When the (Li_i + Ca_Hf) complex in monoclinic hafnium oxide is calculated with r2SCAN meta-GGA (remark: the host may rearrange around Ca_Hf–Li_i(+1); the host may rearrange around Ca_Hf(0)), the binding energy of the complex (positive = bound) for Ca_Hf^{×} + Li_i^{•} → (Ca_Hf–Li_i)^{•} is 0.16 eV. We ran HSE06 hybrid DFT on the (Cu_i + Ga_Si) complex in low quartz (silica) (remark: the host may rearrange around Ga_Si–Cu_i(-2); the host may rearrange around Cu_i(-1)) and found that its binding energy of the complex (positive = bound) for Ga_Si′ + Cu_i′ → (Ga_Si–Cu_i)′′ is -0.23 eV. When Ge on Zr's site next to N on O's site in monoclinic ZrO2 (P21/c) is calculated with HSE06 hybrid DFT (remark: the host may rearrange around Ge_Zr–N_O(+7); Ge_Zr–N_O(+7) may not be converged), the binding energy of the complex (positive = bound) for Fermi level at the host's own trapped hole's level is 1.65 eV. When the (Zn_Al + Ca_Al) complex in sapphire (alumina) is calculated with r2SCAN meta-GGA (remark: the host may rearrange around Ca_Al–Zn_Al(+2)), the binding energy of the complex (positive = bound) for Ca_Al^{•} + Zn_Al^{•} → (Ca_Al–Zn_Al)^{••} is -0.03 eV.